Computed values

We ran PBEsol on HSE06 geometries on Au(Hf) in baddeleyite-type HfO2 (charge 0, spin 1/2, about C1 symmetry, nucleus: O with 1 Au at 1.98 Å and 2 Hf at 2.09 to 2.13 Å, 2.77 Å from the atom with the most spin) (remark: this charge is never the stable one) and found that its isotropic ¹⁷O hyperfine coupling a is -4.26 MHz, its axial ¹⁷O hyperfine coupling b (A∥ = a + 2b) is -3.82 MHz, its quadrupole coupling eQVzz/h of ¹⁷O is -7.12 MHz and its net spin on the atom (in its Voronoi cell) is 0.022 electrons.
We ran DD-PBE0 on HSE06 geometries on C(Si)–P(Si) in alpha-quartz SiO2 (P3_221, no. 154) (charge 0, spin 1/2, about C1 symmetry, nucleus: O with 1 C at 1.35 Å and 1 Si at 1.61 Å, 1.35 Å from the atom with the most spin) (remark: this charge is never the stable one) and found that its isotropic ¹⁷O hyperfine coupling a is -51.5 MHz, its axial ¹⁷O hyperfine coupling b (A∥ = a + 2b) is -14.9 MHz, its quadrupole coupling eQVzz/h of ¹⁷O is -10.3 MHz and its net spin on the atom (in its Voronoi cell) is 0.083 electrons.
We ran HSE06 hybrid DFT on V(Al) in θ-Al2O3 (C2/m, no. 12) (charge 0, spin 3/2, on the Al site with 4 O at a mean 1.77 Å, about C2 symmetry, nucleus: O with 3 Al at 1.80 to 1.93 Å, 3.06 Å from the atom with the most spin, mean of 2 alike) (remark: the ground state is unsure) and found that its isotropic ¹⁷O hyperfine coupling a is -16.9 MHz, its axial ¹⁷O hyperfine coupling b (A∥ = a + 2b) is -26.6 MHz, its quadrupole coupling eQVzz/h of ¹⁷O is -6.77 MHz, its field-gradient asymmetry η is 0.43, its net spin on the atom (in its Voronoi cell) is 0.486 electrons and its net s spin on the atom (in its PAW sphere) is 0.010 electrons.
We ran HSE06 hybrid DFT on Cu(Ge) in argutite (GeO2) (charge -1, spin 1, about D2h symmetry, nucleus: O with 3 Ge at 1.89 Å, 4.35 Å from the atom with the most spin, mean of 2 alike) and found that its isotropic ¹⁷O hyperfine coupling a is -3.86 MHz, its axial ¹⁷O hyperfine coupling b (A∥ = a + 2b) is -1.26 MHz, its quadrupole coupling eQVzz/h of ¹⁷O is 8.01 MHz, its field-gradient asymmetry η is 0.13, its net spin on the atom (in its Voronoi cell) is 0.013 electrons and its net s spin on the atom (in its PAW sphere) is 0.001 electrons.